First-principles data

We ran DFT (PBEsol) on ReO3-type AlF3 (uniaxial [001] strain of +1.5%) (remark: without LO-TO splitting) and found that its highest zone-center phonon frequency is 665 cm⁻¹.
We ran DFT-LDA on RbScO2 in R-3m, #166 (remark: without LO-TO splitting) and found that its highest zone-center phonon frequency is 529 cm⁻¹.